{"formula": "CoFe4Pt3", "sg": "I4/mmm, tetragonal", "xc": "DFT-r2SCAN", "small-sphere absorption in water over the 400–700 nm range [μm²/μm³]": 12, "small-sphere absorption in water over the 700–1350 nm range [μm²/μm³]": 5.4}
{"formula": "GePt9Sn2", "sg": "P4/mmm, tetragonal", "xc": "DFT-r2SCAN", "small-sphere absorption in water over the 400–700 nm range [μm²/μm³]": 8.2, "small-sphere absorption in water over the 700–1350 nm range [μm²/μm³]": 2.1}
{"formula": "AlMn2V", "sg": "P4/mmm, tetragonal", "xc": "DFT-r2SCAN", "small-sphere absorption in water over the 400–700 nm range [μm²/μm³]": 11, "small-sphere absorption in water over the 700–1350 nm range [μm²/μm³]": 5.9}
{"formula": "BPd6SiSr2", "sg": "R-3m, rhombohedral", "xc": "DFT-r2SCAN", "small-sphere absorption in water over the 400–700 nm range [μm²/μm³]": 21, "small-sphere absorption in water over the 700–1350 nm range [μm²/μm³]": 9.2}